Computed values

[LAK on r2SCAN geometries] a-InGaZnO₄ cooled at a rate of 270 × 10¹² K/s, O atom (bonded to 1 In, 1 Ga and 1 Zn at 1.88 to 2.13 Å), pristine, quenched model 8 (remark: such values missed their lab check; a learned potential made the glass): oxygen-17 quadrupolar coupling C_Q = 4.20 MHz